Within r²SCAN+rVV10, the 99Ru nuclear gamma resonance (NGR) spectrum of RbHg$_{2}$RuBr$_{8}$ [P$\bar{1}$] is found to have a Ru isomer shift relative to Ru metal of -0.65 mm/s, a Ru quadrupole coupling constant of -1.38 mm/s, a principal EFG component V$_{zz}$ at the Ru site of -17.8 ×10²¹ V/m² and a ruthenium electric field gradient (EFG) asymmetry parameter of 0.23.

Within DFT (r2SCAN), the 99Ru nuclear gamma resonance (NGR) spectrum of Y$_{4}$RuAl [C2/c] is found to have a Ru isomer shift relative to Ru metal of 0.19 mm/s, a Ru quadrupole coupling constant of 0.87 mm/s, a principal EFG component V$_{zz}$ at the Ru site of 11.2 ×10²¹ V/m² and a ruthenium electric field gradient (EFG) asymmetry parameter of 0.98.

Within DFT (r2SCAN), the 99Ru nuclear gamma resonance (NGR) spectrum of Sc$_{4}$Ru$_{2}$Zn [R$\bar{3}$m] is found to have a Ru isomer shift relative to Ru metal of 0.25 mm/s, a Ru quadrupole coupling constant of 0.14 mm/s, a principal EFG component V$_{zz}$ at the Ru site of 1.83 ×10²¹ V/m² and a ruthenium electric field gradient (EFG) asymmetry parameter of 0.00.

The 99Ru nuclear gamma resonance (NGR) spectrum of Ru$_{2}$AlGe [Fm$\bar{3}$m] was studied in DFT (r2SCAN), where its Ru isomer shift relative to Ru metal equals -0.54 mm/s and its Ru quadrupole coupling constant equals 0.00 mm/s.

The 99Ru nuclear gamma resonance (NGR) spectrum of Ru$_{4}$AlSi$_{3}$ [I4/mmm] was studied in DFT (r2SCAN), where its Ru isomer shift relative to Ru metal equals -0.43 mm/s, its Ru quadrupole coupling constant equals -0.09 mm/s, its principal EFG component V$_{zz}$ at the Ru site equals -1.10 ×10²¹ V/m² and its ruthenium electric field gradient (EFG) asymmetry parameter equals 0.51.

Within DFT (r2SCAN), the 99Ru nuclear gamma resonance (NGR) spectrum of BaLaRuIn$_{2}$ [P4/mmm] is found to have a Ru isomer shift relative to Ru metal of -0.41 mm/s, a Ru quadrupole coupling constant of 0.93 mm/s, a principal EFG component V$_{zz}$ at the Ru site of 12.0 ×10²¹ V/m² and a ruthenium electric field gradient (EFG) asymmetry parameter of 0.00.

Within DFT (r2SCAN), the 99Ru nuclear gamma resonance (NGR) spectrum of Mn$_{3}$Ru [Immm] is found to have a Ru isomer shift relative to Ru metal of -0.16 mm/s, a Ru quadrupole coupling constant of 0.19 mm/s, a principal EFG component V$_{zz}$ at the Ru site of 2.40 ×10²¹ V/m² and a ruthenium electric field gradient (EFG) asymmetry parameter of 0.13.

The 99Ru nuclear gamma resonance (NGR) spectrum of Fe$_{2}$RuGa [P4/mmm] was studied in DFT (r2SCAN), where its Ru isomer shift relative to Ru metal equals -0.35 mm/s, its Ru quadrupole coupling constant equals -0.67 mm/s, its principal EFG component V$_{zz}$ at the Ru site equals -8.64 ×10²¹ V/m² and its ruthenium electric field gradient (EFG) asymmetry parameter equals 0.00.

Within DFT (r2SCAN), the 99Ru nuclear gamma resonance (NGR) spectrum of TaRuRhCu [F$\bar{4}$3m] is found to have a Ru isomer shift relative to Ru metal of -0.25 mm/s and a Ru quadrupole coupling constant of 0.00 mm/s.

The 99Ru nuclear gamma resonance (NGR) spectrum of CaYRu$_{4}$ [F$\bar{4}$3m] was studied in DFT (r2SCAN), where its Ru isomer shift relative to Ru metal equals 0.15 mm/s, its Ru quadrupole coupling constant equals -0.30 mm/s, its principal EFG component V$_{zz}$ at the Ru site equals -3.82 ×10²¹ V/m² and its ruthenium electric field gradient (EFG) asymmetry parameter equals 0.00.

Within DFT (r2SCAN), the 99Ru nuclear gamma resonance (NGR) spectrum of Y$_{7}$Ru$_{2}$Te$_{2}$ [Imm2] is found to have a Ru isomer shift relative to Ru metal of 0.16 mm/s, a Ru quadrupole coupling constant of 0.57 mm/s, a principal EFG component V$_{zz}$ at the Ru site of 7.39 ×10²¹ V/m² and a ruthenium electric field gradient (EFG) asymmetry parameter of 0.99.

The 99Ru Mössbauer spectrum of BaSr2RuO5 [Immm] was studied in DFT (r2SCAN), where its Ru isomer shift relative to Ru metal equals -0.28 mm/s, its Ru quadrupole coupling constant equals -0.77 mm/s, its principal EFG component V$_{zz}$ at the Ru site equals -9.89 ×10²¹ V/m² and its ruthenium electric field gradient (EFG) asymmetry parameter equals 0.39.

The 99Ru nuclear gamma resonance (NGR) spectrum of RuZn$_{3}$ [I4/mmm] was studied in DFT (r2SCAN), where its Ru isomer shift relative to Ru metal equals -0.58 mm/s, its Ru quadrupole coupling constant equals -0.71 mm/s, its principal EFG component V$_{zz}$ at the Ru site equals -9.23 ×10²¹ V/m² and its ruthenium electric field gradient (EFG) asymmetry parameter equals 0.00.

Within DFT (r2SCAN), the 99Ru nuclear gamma resonance (NGR) spectrum of RuZn$_{4}$ [I4/m] is found to have a Ru isomer shift relative to Ru metal of -0.54 mm/s, a Ru quadrupole coupling constant of 0.55 mm/s, a principal EFG component V$_{zz}$ at the Ru site of 7.08 ×10²¹ V/m² and a ruthenium electric field gradient (EFG) asymmetry parameter of 0.00.

Within DFT (r2SCAN), the 99Ru nuclear gamma resonance (NGR) spectrum of NiRu$_{2}$Al$_{3}$ [P4/mmm] is found to have a Ru isomer shift relative to Ru metal of -0.39 mm/s, a Ru quadrupole coupling constant of 0.08 mm/s, a principal EFG component V$_{zz}$ at the Ru site of 1.01 ×10²¹ V/m² and a ruthenium electric field gradient (EFG) asymmetry parameter of 0.00.

Within DFT (r2SCAN), the 99Ru nuclear gamma resonance (NGR) spectrum of FeRuRh$_{6}$ [P4/mmm] is found to have a Ru isomer shift relative to Ru metal of -0.06 mm/s, a Ru quadrupole coupling constant of 0.22 mm/s, a principal EFG component V$_{zz}$ at the Ru site of 2.83 ×10²¹ V/m² and a ruthenium electric field gradient (EFG) asymmetry parameter of 0.00.